Computed values

DFT (r2SCAN) predicts that a neutral vanadium vacancy defect in AgMgO4V (Pnma, #62) (vanadium-rich environment) (remark: ends as another defect, in which one Ag atom has left its own site and ends 0.9 Å from the empty one) has a formation enthalpy of 11.56 eV. r2SCAN+rVV10 gives a neutral Al vacancy in In7AlP8 (F-43m) (Al-rich) (remark: ends as P on Al's site beside a vacancy of P) a formation enthalpy of 4.63 eV. DFT (r2SCAN) gives a neutral Sn vacancy in half-Heusler TaCoSn (F-43m) (Sn-rich) (remark: ends as Ta on Sn's site beside a vacancy of Ta) a formation enthalpy of 5.31 eV. DFT (r2SCAN) predicts that a neutral Mn vacancy defect in Mg2Mn3S8Sc (C2/m, #12) (Wyckoff position 2a at (0, 0, 0), Mn-rich limit) (remark: ends as Mg on Mn's site beside a vacancy of Mg) has a formation enthalpy of 3.01 eV. DFT (r2SCAN) predicts that a neutral Al vacancy defect in AlCuSe4Zn2 (I-42m, #121) (aluminum-rich environment) (remark: ends as Cu on Al's site beside a vacancy of Cu) has a formation enthalpy of 3.40 eV. DFT (r2SCAN) gives a neutral La vacancy defect in La2O4Zn (Pnma, #62) (Wyckoff position 4c at (0.11, 0.25, 0.59), La-rich limit) a formation enthalpy of 12.53 eV. DFT (r2SCAN) gives a neutral Pt vacancy in NiPtSi2 (P21/m) (Pt-rich) (remark: ends as Ni on Pt's site, 4.3 Å from a vacancy of Ni) a formation enthalpy of 2.16 eV. DFT (r2SCAN) gives a neutral Ru vacancy defect in O7Ru2Tb2 pyrochlore (ruthenium-rich environment) (remark: ends as Tb on Ru's site beside a vacancy of Tb) a formation enthalpy of 3.91 eV. DFT (r2SCAN) predicts that a neutral Bi vacancy in NiAs-type RhBi (P63/mmc) (Bi-rich) (remark: ends as Rh on Bi's site, 4.9 Å from a vacancy of Rh) has a formation enthalpy of 2.08 eV. DFT (r2SCAN) gives a neutral Cr vacancy defect in spinel Cr2MnS4 (Fd-3m, #227) (chromium-rich environment) (remark: ends as Mn on Cr's site beside a vacancy of Mn) a formation enthalpy of 3.81 eV. DFT (r2SCAN) predicts that a neutral Ta vacancy defect in L12 Co3Ta (tantalum-rich environment) (remark: ends as Co on Ta's site, 4.4 Å from a vacancy of Co) has a formation enthalpy of 2.60 eV. r2SCAN+rVV10 gives a neutral Sb vacancy in SnSb2Te4 (R-3m) (Sb-rich) (remark: ends as Sn on Sb's site, 4.6 Å from a vacancy of Sn) a formation enthalpy of -0.03 eV. r2SCAN+rVV10 predicts that a neutral S vacancy defect in Cs2LiNbS4 (P-1, #2) (2i site at (0.38, 0.06, 0.83), S-rich conditions) has a formation enthalpy of 3.89 eV. r2SCAN+rVV10 predicts that a neutral Sc vacancy in AgScP2S6 (P-31c) (Sc-rich) (remark: ends as Ag on Sc's site beside a vacancy of Ag) has a formation enthalpy of 7.32 eV. DFT (r2SCAN) predicts that a neutral Si vacancy defect in Ag2O4SiZn (I-4, #82) (silicon-rich environment) (remark: ends as Ag on Si's site, 4.1 Å from a vacancy of Ag) has a formation enthalpy of 11.98 eV. DFT (r2SCAN) gives a neutral C vacancy in 2H-SiC (P63mc) (C-rich) a formation enthalpy of 5.07 eV. DFT (r2SCAN) predicts that a neutral Ge vacancy defect in CaGeO3 wollastonite (2i site at (0.45, 0.77, 0.09), Ge-rich conditions) has a formation enthalpy of 8.61 eV. DFT (r2SCAN) predicts that a neutral Sn vacancy defect in SnYZn (P63/mmc, #194) (tin-rich environment) (remark: ends as Zn on Sn's site, 4.5 Å from a vacancy of Zn) has a formation enthalpy of 1.78 eV. r2SCAN+rVV10 gives a neutral Bi vacancy defect in BiCuSe3Sr (P21/m, #11) (bismuth-rich environment) (remark: ends as Sr on Bi's site, 4.6 Å from a vacancy of Sr) a formation enthalpy of 0.19 eV. DFT (r2SCAN) predicts that a neutral Ga vacancy defect in GaMg2N4P (Pmn21, #31) (gallium-rich environment) (remark: ends as Mg on Ga's site beside a vacancy of Mg) has a formation enthalpy of 6.62 eV. DFT (r2SCAN) gives a neutral La vacancy defect in InLaOSe2 (Aem2, #39) (lanthanum-rich environment) (remark: ends as another defect, in which one In atom has moved into the empty site) a formation enthalpy of 8.49 eV. DFT (r2SCAN) predicts that a neutral Hf vacancy defect in ordered Hf0.5Ti0.5O2 (P1, #1) (Wyckoff position 1a at (0, 0, 0), Hf-rich limit) has a formation enthalpy of 14.74 eV. DFT (r2SCAN) gives a neutral Zr vacancy in CrB-type ZrAl (Cmcm) (Zr-rich) (remark: ends as Al on Zr's site beside a vacancy of Al) a formation enthalpy of 3.11 eV. DFT (r2SCAN) predicts that a neutral In vacancy defect in CuAu-ordered CuInS2 (P-4m2, #115) (indium-rich environment) (remark: ends as Cu on In's site beside a vacancy of Cu) has a formation enthalpy of 2.37 eV. DFT (r2SCAN) gives a neutral Y vacancy in Sr6YAl(BO3)6 (R-3) (Y-rich) a formation enthalpy of 14.29 eV. DFT (r2SCAN) predicts that a neutral Y vacancy defect in CaFe2O4-type O4SrY2 (Wyckoff position 4c at (0.08, 0.25, 0.39), Y-rich limit) (remark: ends as Sr on Y's site beside a vacancy of Sr) has a formation enthalpy of 12.96 eV. DFT (r2SCAN) predicts that a neutral Mg vacancy defect in schafarzikite-type MgO4Sb2 (magnesium-rich environment) (remark: ends as Sb on Mg's site beside a vacancy of Sb) has a formation enthalpy of 6.53 eV. DFT (r2SCAN) predicts that a neutral Nb vacancy defect in MnNb8 (I4/mmm, #139) (8i site at (0.33, 0, 0), Nb-rich conditions) (remark: ends as Mn on Nb's site beside a vacancy of Mn) has a formation enthalpy of 2.23 eV. DFT (r2SCAN) gives a neutral Y vacancy defect in O3ScY (P63cm, #185) (Y-rich growth, 4b site at fractional coordinates 1/3, 2/3, 0.04) (remark: ends as another defect, in which one Sc atom has moved into the empty site) a formation enthalpy of 13.28 eV. DFT (r2SCAN) predicts that a neutral Mg vacancy in Mg2TiIr5B2 (P4/mbm) (Mg-rich) (remark: ends as Ti on Mg's site beside a vacancy of Ti) has a formation enthalpy of 2.76 eV. DFT (r2SCAN) predicts that a neutral Ta vacancy in TaNi2 (I4/mmm) (Ta-rich) (remark: ends as Ni on Ta's site beside a vacancy of Ni) has a formation enthalpy of 3.49 eV. DFT (r2SCAN) gives a neutral Y vacancy defect in CuMg4Y (Cmmm, #65) (Wyckoff position 4g (0.3, 0, 0), Y-rich limit) (remark: ends as Mg on Y's site, 4.1 Å from a vacancy of Mg) a formation enthalpy of 1.70 eV.